Simulation summary

crystal	symmetry	system	theory	a [Å]	unit cell dimension c [Å]	doped-site bond distance d_avg, averaged over the 8 nearest neighbours [Å]	ΔV/V (per-atom volumes) [%]
Fe6CoPt	I4/mmm	Ga replacing Pt, on 1 of 4 sublattice sites	GGA-PBEsol	5.726	5.723	2.451	-1.069